compound & case & method & result \\
\hline
gas-phase ligand-exchange reaction MoOF$_{4}$ + AlH$_{3}$ → MoH(O)F$_{3}$ + AlH$_{2}$F & - & ωB97X-D3(BJ) & Al-F distance (new bond, second product) 1.66 Å; MBO(Al–F) for the new bond in the second product 1.08; charge on the aluminum centre in the second product by Hirshfeld partitioning 0.61 e \\
gaseous AlF3(py)⁺ & doublet, cation of: trifluoro(pyridine)aluminium & ωB97X-D3(BJ) & Al(center)–F(ligand) distance 1.655 Å; Al–N distance 2.080 Å; θ$_{min}$(F–Al–F) 118 degrees; max. bond angle F-Al-F 122 degrees; narrowest F–Al–N angle 93 degrees; largest F–Al–N bond angle 97 degrees \\
product complex for the gas-phase ligand-exchange reaction SiF$_{4}$ + AlH(CH$_{3}$)$_{2}$ → SiHF$_{3}$ + Al(CH$_{3}$)$_{2}$F & singlet state & ωB97X-D3(BJ) & Al–F distance (bond formed in the reaction) 1.73 Å; aluminum-fluorine bond order from Mayer analysis for the bond that the reaction forms 0.82 \\
gaseous AlFCl2 & - & PBE0-D3(BJ) & Al-F internuclear separation (center-ligand) 1.633 Å; Al-Cl internuclear separation (center-ligand) 2.064 Å; IAO net atomic charge on the central aluminum atom 1.30 e; central-atom Al charge from Bader charge analysis 2.46 e \\